Mo2O3 (space group R-3c), +0.5% uniaxial strain along [11-20] by PBEsol → atomic volume 10.3 Å^3/atom
Rb2CaSnO4 (space group P2/m) by PBEsol → polycrystalline transverse sound velocity 2.992 km/s, ΘD (elastic) 394.9 K